Calculated properties

| compound | system | functional | remark | result |
|---|---|---|---|---|
| bare Cu(111) | ordered monolayer of the thiol C6H6S (R-SH → RS* + ½ H2, R = phenyl), 3.64 molecules per nm², 1 per cell | r2SCAN+rVV10 on rev-vdW-DF2 geometries | not checked against measurements | Φ_bare 4.95 eV |
| bare TiN(100) | reaction [C2H2N3]* + MoO2Cl2 → Cl* + [C2H2N3]MoO2Cl* at a full inhibitor layer of 1,2,4-triazole (bound by triazole → C2H2N3* + ½ H2; 5.6 per nm²), less one molecule per cell,, 1.78 nm² cell, gas at 10 Pa | transition-state theory on optB88-vdW//r2SCAN+rVV10 | not checked against measurements; in the adsorbed product the ligand only bridges to the surface; with estimated vibrations | lg(k_rev/s⁻¹), T = 400 °C -0.5 |
| 2-atom Pt cluster on Ru(0001), with a full layer of H in fcc hollows | lowest form found, including any reaction with the surface | r2SCAN+rVV10 | this method missed its lab check; it reacts with the surface, and a lower structure may well be missing | energy gain per atom on clustering of isolated adatoms (positive if clustering is favourable) 0.67 eV; E/atom above the bulk metal 0.78 eV; per-atom atomization energy of the supported cluster, to free atoms and the bare surface 5.33 eV |
| Cl-passivated Si(001)-(2×1) with +1.5% biaxial in-plane strain | reaction SiCl2(g) + Cl* → SiCl3* (insertion in a surface bond) at a surface Si atom, 2.44 nm² cell | transition-state theory on r2SCAN+rVV10 | not checked against measurements | log10 of the reaction rate per free site in s⁻¹ from the gas at 1 Torr and 400 °C 0.5; log10 of the reaction rate per free site in s⁻¹ from the gas at 1 Torr and 600 °C 0.7; log10 of the reaction rate per free site in s⁻¹ from the gas at 1 Torr and 800 °C 0.9; log10 of the reaction rate per free site in s⁻¹ from the gas at 1 Torr and 1000 °C 1.0; log10 k (s⁻¹) for barrier crossing from the adsorbed state, 400 °C 9.4; log10 k (s⁻¹) for barrier crossing from the adsorbed state, 600 °C 9.9 |